{"compound": "Ge1 La2 Pt1", "space_group": "Amm2", "method": "r²SCAN", "net magnetization [μB/atom]": 0.0}
{"compound": "Cr1 N5 Ra5", "space_group": "C2/m", "method": "r2SCAN+rVV10", "net magnetization [μB/atom]": 0.0}